formula & symmetry & method & result \\
\hline
CaLaNi2 & R3m & r2SCAN+rVV10 & resistivity–mean free path product along the worst axis 58.1 ×10⁻¹⁶ Ω m² \\
Al7Rh2Zn2 & C2/m & DFT-r2SCAN & resistivity–mean free path product along the worst axis 25.3 ×10⁻¹⁶ Ω m² \\
In8Sn & I4/mmm & DFT-r2SCAN & resistivity–mean free path product along the worst axis 9.73 ×10⁻¹⁶ Ω m² \\
Au2Ca2Pb & P4/mbm & DFT-r2SCAN & resistivity–mean free path product along the worst axis 20.2 ×10⁻¹⁶ Ω m² \\
Ga2NbTi2 & P4/mbm & DFT-r2SCAN & resistivity–mean free path product along the worst axis 18.7 ×10⁻¹⁶ Ω m² \\
Sc2ZrAl3 & Imma & DFT-r2SCAN & resistivity–mean free path product along the worst axis 24.2 ×10⁻¹⁶ Ω m²; degree of transport spin polarisation 4 % \\
FeMnV2 & P4/mmm & DFT-r2SCAN & resistivity–mean free path product along the worst axis 13.1 ×10⁻¹⁶ Ω m²; degree of transport spin polarisation 87 % \\
Cr5Ti4V3 & Amm2 & DFT-r2SCAN & resistivity–mean free path product along the worst axis 50.6 ×10⁻¹⁶ Ω m² \\
AuSn3Sr2 & Cm & DFT-r2SCAN & resistivity–mean free path product along the worst axis 39.6 ×10⁻¹⁶ Ω m² \\
Sr3Si4 & Immm & DFT-r2SCAN & resistivity–mean free path product along the worst axis 42.1 ×10⁻¹⁶ Ω m² \\
Y4RhAu3 & P4/mmm & DFT-r2SCAN & resistivity–mean free path product along the worst axis 14.4 ×10⁻¹⁶ Ω m² \\
Mg6Ni5 & Immm & DFT-r2SCAN & resistivity–mean free path product along the worst axis 25.5 ×10⁻¹⁶ Ω m² \\